Relaxed structures from a DFT study of the aqueous cleavage of the Si-Ge bond of Si(GeH3)(OH)2-GeH3 (a cluster model of SiGe) by H3PO4; 3 further explicit waters

They can include metastable forms and fragments. Learned potentials proposed many of the starting structures.

An intermediate (2 Ge, 17 H, 9 O, 1 P and 1 Si atoms, singlet), relaxed in B3LYP-D4 in a continuum of water:
30
pbc="F F F"
O 1.667 0.111 -0.341
Si 0.712 -0.366 0.974
O 0.386 0.788 2.172
Ge -0.615 -2.365 0.784
Ge 2.592 -1.456 2.232
O -2.291 2.457 -0.042
P -1.507 1.39 -0.834
O -2.577 0.647 -1.693
O -0.544 2.174 -1.793
O -0.763 0.419 0.041
O -1.434 -1.111 -3.189
O 0.918 0.318 -2.913
O -1.538 2.649 2.335
H 2.615 -0.054 -0.232
H 0.979 0.768 2.937
H -0.006 -3.589 1.514
H -0.779 -2.778 -0.701
H -2.045 -2.173 1.347
H 3.838 -0.596 2.618
H 2.136 -2.075 3.589
H 3.203 -2.668 1.464
H -1.993 2.59 0.962
H -2.184 -0.082 -2.304
H 0.054 1.571 -2.342
H -1.349 -1.935 -2.682
H -0.525 -0.728 -3.204
H 1.326 0.129 -2.028
H 1.644 0.48 -3.533
H -1.12 3.504 2.525
H -0.799 1.98 2.337
